Computed values

| Formula | Space group | Case | Method | Remark | Phononic thermal conductivity kph at 200 K [W/(m·K)] | Phononic thermal conductivity kph at 400 K [W/(m·K)] | Phononic thermal conductivity kph at 600 K [W/(m·K)] |
|---|---|---|---|---|---|---|---|
| C | Fd-3m | Pt on C's site, charge -1, 3 unpaired electrons, no free-carrier scattering, 1e20 defects/cm³ | PBEsol (partly with r²SCAN force constants) + T-matrix and Boltzmann transport | the same calculation in r2SCAN missed its lab check on dopants that give free carriers; leaves out scattering by the defect's spin or reorientation; from a small supercell, whose images affect the defect strongly | 485 | 434 | 392 |
| tetragonal GeO2 | - | vacancy on the O sublattice, direction-averaged, q = +2, n_def = 1e20 cm⁻³, carrier-phonon scattering not included | HSE06 (partly with r²SCAN force constants) + T-matrix and Boltzmann transport | the same calculation in r2SCAN missed its lab check on dopants that give free carriers; the defect's scattering is probably a little low; a lower structure may have been missed; this charge state may not be the stable one | 64.9 | 30.6 | 20.3 |
| wurtzite BeO | - | hydrogen interstitial, direction-averaged, q = -1, n_def = 1e20 cm⁻³, carrier-phonon scattering not included | HSE06 (partly with r²SCAN force constants) + T-matrix and Boltzmann transport | the same calculation in r2SCAN missed its lab check on dopants that give free carriers; the defect's scattering is probably a little low | 341 | 158 | 109 |
| β-SiC | - | cadmium atom occupying a carbon lattice site, charge state +4, free-carrier scattering neglected, defect concentration 1 × 10²⁰ cm⁻³ | r²SCAN + T-matrix and Boltzmann transport | this method missed its lab check on dopants that give free carriers; the defect's scattering is probably a little low | 196 | 133 | 100 |
| AlN | - | sodium atom occupying an aluminum lattice site, direction-averaged, q = -2, n_def = 1e20 cm⁻³, carrier-phonon scattering not included | HSE06 (partly with r²SCAN force constants) + T-matrix and Boltzmann transport | the same calculation in r2SCAN missed its lab check on dopants that give free carriers; the defect's scattering is probably a little low | 276 | 132 | 90.1 |
| monoclinic HfO2 | P21/c | Al on Hf's site, charge -1, no free-carrier scattering, 1e20 defects/cm³, averaged over directions | HSE06 (partly with r²SCAN force constants) + T-matrix and Boltzmann transport | the same calculation in r2SCAN missed its lab check on dopants that give free carriers; the defect's scattering is probably a little low; the host's anharmonic force constants fit less well than usual | 16.5 | 8.47 | 5.90 |
| GaAs | - | magnesium atom occupying a gallium lattice site, charge state -1, free-carrier scattering neglected, defect concentration 1 × 10²⁰ cm⁻³ | HSE06 (partly with r²SCAN force constants) + T-matrix and Boltzmann transport | the same calculation in r2SCAN missed its lab check on dopants that give free carriers; the defect's scattering is probably a little low | 48.3 | 25.8 | 17.4 |
| AlAs | - | silicon interstitial, charge state +2, free-carrier scattering neglected, defect concentration 1 × 10²⁰ cm⁻³ | r²SCAN + T-matrix and Boltzmann transport | this method missed its lab check on dopants that give free carriers; the defect's scattering is probably a little low | 37.2 | 23.2 | 17.5 |